Simulation summary

MgCu2O3 in Pmmn, Ir substituting for Mg, 1 in 8 by DFT (r2SCAN) (remark: doubtful) -> density of electronic states g(E) within roughly 0.4 eV on either side of the Fermi level 0.242 states/eV per atom, net μ_spin per cell 3.266 Bohr magnetons, largest local spin magnetic moment μ_spin 0.563 Bohr magnetons